First-principles data

Within HSE06 hybrid DFT, BaAs in No. 2 is found to have a calculated band gap of 0.47 eV.
A (001)-oriented surface of Sc5Rh6Ga in No. 71 (film 20.0 angstroms in thickness) was studied in r2SCAN+SOC, where its calculated band gap equals 0.00 eV.
Within optB88-vdW, a (010)-oriented surface of OsSbTe in No. 14 (film 9.8 angstroms in thickness) is found to have a calculated band gap of 0.00 eV.
A (001)-oriented surface of TaIr in No. 51 (film 14.4 angstroms in thickness) was studied in vdW-DF-cx, where its calculated band gap equals 0.00 eV.